Calculated properties

CeVO4Cl (C2/m) was studied in DFT (r2SCAN), where its hole mass (along c) equals 0.67 m_e.
Within DFT (r2SCAN), MgPtTeO$_{6}$ (P4$_{2}$nm, tetragonal) is found to have an energy above hull of 0.0 meV/atom, a cohesive energy of 4.37 eV/atom, a density of 7.52 g/cm³ and a formation energy with spin-orbit coupling of -1.405 eV/atom.
Within DFT (r2SCAN), the 237Np Mössbauer spectrum of NaNp2Cl8 (C2/m) is found to have an isomer shift against NpAl2 (Np) of 13 mm/s.
Within DFT (r2SCAN), NbCuAl (I4mm, tetragonal) is found to have a colour CIELAB (L*) of 75, a colour CIELAB (a*) of 5, a colour CIELAB (b*) of -3 and a colour CIELAB (C*) of 6.
Within r2SCAN+rVV10, Cs$_{2}$KScBr$_{6}$ (Fm-3m, cubic) is found to have a volume of 36.8 Å³/atom.
Within hybrid DFT (HSE06), ordered Rb$_{0.5}$Li$_{0.5}$FeI$_{4}$ (P-3, trigonal) is found to have a computed band gap of 2.22 eV.
Within DFT (r2SCAN), FePd$_{2}$ (I4/mmm, tetragonal) is found to have an electrons per atom (filled shells, Fe 3d) of 6.5, a band centre from the Fermi level (filled shells, Fe 3d) of -3.48 eV, an electrons per atom (filled shells, Pd 4d) of 9.3 and a band centre from the Fermi level (filled shells, Pd 4d) of -3.07 eV.
Rb$_{2}$Ce$_{2}$NpS$_{6}$ (C2/m, monoclinic) was studied in hybrid DFT (HSE06), where its computed least direct gap equals 2.38 eV.
YTa$_{2}$Al$_{4}$ (I4/mmm, tetragonal) was studied in DFT (r2SCAN), where its volume equals 18.3 Å³/atom.
Ba$_{3}$SrPt$_{2}$O$_{9}$ (P-3m1, trigonal) was studied in DFT (r2SCAN), where its volume equals 14.8 Å³/atom.
Within DFT (r2SCAN), GdP$_{7}$ (P2$_{1}$/c, monoclinic) is found to have a mean spins with what they induce (Gd) of 7 μB.
SrRhGa4 (Cmcm) was studied in DFT (r2SCAN), where its reflectance (450 nm) equals 61 %, its reflectance (550 nm) equals 66 %, its reflectance (633 nm) equals 69 % and its reflectance (650 nm) equals 69 %.
Within DFT (r2SCAN), ordered Zr$_{0.75}$Ti$_{0.25}$As$_{0.5}$P$_{0.5}$ (P3m1, trigonal) (remark: metallic, and in good metals electrons carry most of the heat) is found to have a bulk over shear modulus of 1.62, a longitudinal sound speed of 6.43 km/s, a transverse sound speed of 3.74 km/s, a mean sound speed of 4.15 km/s, a Debye temperature of 466 K and a minimum lattice thermal conductivity of 1.1 W/(m K).
Within DFT (r2SCAN), Sr$_{2}$NiAgP$_{2}$ (P-6m2, hexagonal) is found to have an energy of formation of -0.85 eV/atom.
C12H25Cl3CuN4 (R3) was studied in r2SCAN+rVV10, where its site moments (Cu) equals 0.60 μB and its site moments (Cl) equals 0.04 μB.
Sr$_{2}$B$_{2}$S$_{5}$ (P1, triclinic) was studied in r2SCAN+rVV10, where its mean Bader basin volume (Sr) equals 19.9 Å³, its mean Bader basin volume (B) equals 4.7 Å³ and its mean Bader basin volume (S) equals 34.0 Å³.
Within DFT (r2SCAN), MgTiPtCu (F-43m) is found to have a volume of 15.0 Å³/atom.
Ti3NbSe8 (R-3m) was studied in r2SCAN+rVV10, where its interband ε2 (0.5 eV) equals 13, its interband ε2 (0.75 eV) equals 9.5, its interband ε2 (1 eV) equals 12, its interband ε2 (1.25 eV) equals 15, its interband ε2 (1.5 eV) equals 16 and its interband ε2 (2 eV) equals 5.9.
K$_{2}$Li$_{4}$UO$_{6}$ (P-3m1, trigonal) was studied in DFT (r2SCAN), where its hole mass (in the ab plane) equals 4.4 m_e and its hole mass (along c) equals 8.6 m_e.
Sc$_{6}$Ni$_{2}$As (Immm, orthorhombic) was studied in DFT (r2SCAN), where its states at the Fermi level equals 0.82 per eV per atom.
PdGa2 (Cmce) was studied in DFT (r2SCAN), where its unscreened plasma energy of free electrons equals 6.46 eV, its least unscreened plasma energy over polarisations equals 4.75 eV, its lowest plasmon equals 14.40 eV, its plasmonic quality −ε1/ε2 at 633 nm equals 0.85, its sunlight absorbed by an opaque piece equals 28 % and its daylight through a 10 nm film equals 30 %.
TaPd7 (I4/mmm) was studied in DFT (r2SCAN), where its states at the Fermi level equals 0.33 per eV per atom.
Within r2SCAN+rVV10, double perovskite Cs2NaScCl6 (Fm-3m) is found to have an electron density of states mass of 14 m_e, an effective density of conduction states at 300 K of 1.3e+21 per cm³, a distance to the next conduction band of 0.00 eV, a hole mass of 2.3 m_e, a hole density of states mass of 8.6 m_e and an effective density of valence states at 300 K of 6.3e+20 per cm³.
RbNiAsF6 (P3) was studied in r2SCAN+U, where its mean electron mass equals 16.00 m_e.
Within r2SCAN+rVV10, Rb$_{4}$Ru$_{2}$OCl$_{10}$ (I4/mmm, tetragonal) is found to have a quadrupole coupling size (O) of 0.751 MHz and a highest NQR line (O) of 0.225 MHz.
Ge(SeO3)2 (Pa-3) was studied in r2SCAN shifted to the HSE06 gap, where its refractive index at long wavelengths equals 1.87, its electronic permittivity equals 3.48, its refractive index at 589 nm equals 1.90, its Abbe number equals 42, its onset of direct absorption at 1 per μm equals 5.42 eV and its computed onset above band gap equals 0.32 eV.
ordered Ga$_{0.5}$Al$_{0.5}$As$_{0.5}$P$_{0.5}$ (R3m, rhombohedral) was studied in r2SCAN shifted to the HSE06 gap, where its refractive index at 589 nm (across c) equals 3.22 and its refractive index at 589 nm (along c) equals 3.24.
Hf$_{3}$CoIn (P2$_{1}$/m, monoclinic) was studied in DFT (r2SCAN), where its electrons per atom (filled shells, In 5p) equals 2.4 and its band centre from the Fermi level (filled shells, In 5p) equals -2.69 eV.
Pd$_{6}$Ga$_{2}$P (P-62m, hexagonal) was studied in DFT (r2SCAN), where its resistivity times mean free path along worst axis equals 17.6 ×10⁻¹⁶ Ω m².
Within DFT (r2SCAN), La$_{3}$Pt$_{3}$Ga$_{8}$ (C2/m, monoclinic) is found to have a nearest neighbours (Pt–Ga) of 2.54 Å and a nearest neighbours (La–Ga) of 3.06 Å.
BaPuO$_{4}$ (Pbcm, orthorhombic) was studied in DFT (r2SCAN), where its computed least direct gap equals 0.84 eV and its computed band gap with spin-orbit coupling equals 0.62 eV.
Within r2SCAN+rVV10, C$_{7}$H$_{11}$MnN$_{2}$O$_{4}$P (P2$_{1}$, monoclinic) is found to have a log moment slope with log volume of -0.01 and a hydrostatic bulk modulus of 21.6 GPa.